HSE06-D3(BJ)//r²SCAN+rVV10 run on clean Si(111)-2×2 with adatoms, reaction NH3(g) → NH2* + H* (dissociative adsorption; NH2 goes to the Si adatom and H to the Si rest atom) at an adatom and the nearest rest atom (bare Si and bare Si), 1.54 nm² cell (remark: not checked against measurements; its electronic state is in doubt; the surface has already gained unpaired spins) finished: energy of adsorption of the unreacted species (exothermic taken as negative) = -1.01 eV
HSE06-D3(BJ)//r²SCAN+rVV10 run on α-cristobalite SiO2(101) surface with 4.9 single silanols/nm², etch step (*NH)2(*O)SiF + H2O(g) → (*NH)2SiF(OH) + *OH (H2O breaking the Si-O back bond; NH in place of two of the site's O neighbours), periodic slab with a lateral area of 1.63 nm² (remark: not checked against measurements) finished: adsorption energy of the pre-reaction complex (negative if exothermic) = -0.67 eV, product energy relative to the separated reactants = 0.23 eV, net energy change from non-interacting reactants to product at the preferred site among those tested = 0.08 eV